DFT results

With optB88-vdW on rev-vdW-DF2 geometries, we obtain for an ordered monolayer of the carboxylic acid C5H10O2 (R-COOH → RCOO* + ½ H2, R = butyl) on clean RuAl(110) surface (3.99 molecules per nm², 1 per cell) (remark: not checked against measurements; r2SCAN+rVV10's magnetism here may be an artefact; noisy by about 0.05 eV) a work function of the bare surface of 4.91 eV.
Calculations on an ordered monolayer of the carboxylic acid C19H38O2 (R-COOH → RCOO* + ½ H2, R = octadecyl) on pristine Pd(111) (5.09 molecules per nm², 1 per cell) with optB88-vdW on rev-vdW-DF2 geometries (remark: not checked against measurements; r2SCAN+rVV10's magnetism here may be an artefact; noisy by about 0.05 eV) yield a work function of the bare surface of 5.60 eV.
Calculations on an ordered monolayer of the phosphonic acid C8H19O3P (R-PO(OH)2 → RPO3* + H2, R = octyl) on pristine Ag(111) (4.63 molecules per nm², 1 per cell) with optB88-vdW on rev-vdW-DF2 geometries (remark: not checked against measurements; noisy by about 0.05 eV) yield a work function of the bare surface of 4.80 eV.
With rev-vdW-DF2, we obtain for an ordered monolayer of the phosphonic acid C6H7O3P (R-PO(OH)2 → RPO3H* + ½ H2, R = phenyl) on bare Al(111) (4.84 molecules per nm², 2 per cell) (remark: not checked against measurements) a work function of the bare surface of 4.26 eV.
With r²SCAN+rVV10 on rev-vdW-DF2 geometries, we obtain for an ordered monolayer of the carboxylic acid C3H6O2 (R-COOH → RCOO* + ½ H2, R = ethyl) on pristine Ta(110) (3.72 molecules per nm², 2 per cell) (remark: not checked against measurements) a work function of the bare surface of 5.01 eV.
Calculations on an ordered monolayer of the carboxylic acid C19H38O2 (R-COOH → RCOO* + ½ H2, R = octadecyl) on pristine Pt(111) (5 molecules per nm², 1 per cell) with optB88-vdW on rev-vdW-DF2 geometries (remark: not checked against measurements; noisy by about 0.05 eV) yield a work function of the bare surface of 5.99 eV.
Calculations on an ordered monolayer of the phosphonic acid C4H11O3P (R-PO(OH)2 → RPO3H* + ½ H2, R = butyl) on bare Cu(110) (4.46 molecules per nm², 2 per cell) with BEEF-vdW on rev-vdW-DF2 geometries (remark: not checked against measurements) yield a work function of the bare surface of 4.65 eV.
With optB88-vdW on rev-vdW-DF2 geometries, we obtain for an ordered monolayer of the alcohol C8H18O (R-OH → RO* + ½ H2, R = octyl) on pristine Au(111) (5.49 molecules per nm², 2 per cell) (remark: not checked against measurements; noisy by about 0.05 eV; without the herringbone reconstruction) a work function of the bare surface of 5.49 eV.
With BEEF-vdW on rev-vdW-DF2 geometries, we obtain for an ordered monolayer of the phosphonic acid C18H39O3P (R-PO(OH)2 → RPO3H* + ½ H2, R = octadecyl) on theta-TaN(0001) terminated by Ta (4.48 molecules per nm², 1 per cell) (remark: not checked against measurements) a work function of the bare surface of 5.26 eV.
With optB88-vdW on rev-vdW-DF2 geometries, we obtain for an ordered monolayer of the thiol C10H5F17S (R-SH → RS* + ½ H2, R = 1H,1H,2H,2H-perfluorodecyl) on pristine Ir(111) (3.14 molecules per nm², 2 per cell) (remark: not checked against measurements; noisy by about 0.05 eV) a work function of the bare surface of 5.78 eV.
With optB88-vdW on rev-vdW-DF2 geometries, we obtain for an ordered monolayer of the carboxylic acid C8H8O2 (R-COOH → RCOO* + ½ H2, R = benzyl) on pristine Ru(0001) (3.17 molecules per nm², 1 per cell) (remark: not checked against measurements; noisy by about 0.05 eV) a work function of the bare surface of 5.32 eV.
With rev-vdW-DF2, we obtain for an ordered monolayer of the amine C12H27N (R-NH2 → RNH2*, R = dodecyl) on bare RuO2(110) (3.4 molecules per nm², 2 per cell) (remark: not checked against measurements; r2SCAN+rVV10's magnetism here may be an artefact) a work function of the bare surface of 5.68 eV.